Computed values

Al2MoPt in P4/mmm by WC => density of states N(E) averaged over approximately EF ± 0.2 eV 0.663 states/eV per atom, avg. Fermi velocity vF 3.605 10⁵ m/s
MoS6V2 in R-3 by HSE06 => density of states N(E) averaged over approximately EF ± 0.2 eV 0.449 states/eV per atom
PdPtZr4 in P4/mmm by optB88-vdW => density of states N(E) averaged over approximately EF ± 0.2 eV 0.619 states/eV per atom
Hf2MoPt in Fm-3m by r2SCAN+D3(BJ) => density of states N(E) averaged over approximately EF ± 0.2 eV 0.319 states/eV per atom, avg. Fermi velocity vF 4.334 10⁵ m/s
ordered InAs0.2Sb0.8 in R3m by HSE06 => density of states N(E) averaged over approximately EF ± 0.2 eV 0.026 states/eV per atom
CoMn2Zn in P4mm, under 10 GPa by PBEsol+SOC => density of states N(E) averaged over approximately EF ± 0.2 eV 0.934 states/eV per atom, max. atomic spin moment ms 2.834 μB, largest orbital moment magnitude on any atom 0.043 μB
Al3Au4Ca in P4/mmm, in the unit cell of CaMg3Au4 by HSE06 => density of states N(E) averaged over approximately EF ± 0.2 eV 0.287 states/eV per atom
BiPSc2 in P63/mmc, under 2 GPa by LDA => density of states N(E) averaged over approximately EF ± 0.2 eV 0.545 states/eV per atom